1. BaZnGe3 (space group I-4m2): PBEsol heat of formation -0.3 eV atom⁻¹
2. RbNa2B3O6 (space group Cc): r²SCAN mass density 2.75 g/cm³, decomposition energy (negative if stable) 25 meV/atom, cohesive energy Ec 5.62 eV atom⁻¹
3. Cs2AgCeCl6 (space group Fm-3m): r²SCAN+rVV10 computed Eg 1.1 eV
4. K3Li2Bi4 (space group I4/mmm): r²SCAN+rVV10 spectral width of the transparent region above the lowest plasmon frequency 0.00 eV, width of the photon-energy interval showing hyperbolic behaviour 2.29 eV, C* 5, CIE L* 87, CIELAB a* -2, b* value 4
5. Zn3Mo4S8Cl6 (space group P312): r²SCAN+rVV10 computed Kane energy parameter of the lowest vertical band-to-band transition 2.83 eV
6. TaReS (space group P4/nmm): r²SCAN heat of formation -0.5 eV atom⁻¹
7. L12 LaSn3 (space group Pm-3m): r²SCAN electrical resistivity due to phonon scattering at 300 K in the direction of highest conductivity, calculated with r²SCAN 26.55 micro-ohm cm
8. VMoC2 (space group P6_3/mmc): r²SCAN mass density 7.39 g/cm³, decomposition energy (negative if stable) 93 meV/atom, cohesive energy Ec 6.67 eV atom⁻¹, density of states at the Fermi level 0.42 per eV per atom
9. PbHgP2Se6 (space group Pc): HSE06 computed Eg 2.0 eV
10. Cu6P2S (space group P-3m1): r²SCAN cell volume per atom 14 A^3/atom
11. ThTeO5 (space group C2/c): r²SCAN heat of formation -2.4 eV atom⁻¹
12. ordered BaSe1.5S0.5 (space group Fmm2): r²SCAN+rVV10 computed minimum direct energy gap 1.83 eV
13. Ti4N3H (space group Pm-3m): r²SCAN mass density 5.19 g/cm³, cohesive energy Ec 5.98 eV atom⁻¹, density of states at the Fermi level 0.553 per eV per atom
14. Li2PtH4 (space group I4/mmm): r²SCAN+rVV10 heat of formation -0.5 eV atom⁻¹
15. LaIrSi3 (space group I4mm): LDA total magnetic moment per atom 0.0 Bohr magnetons per atom
16. NaLiW2N2F8 (space group P1): PBE total magnetic moment per atom 0.0 Bohr magnetons per atom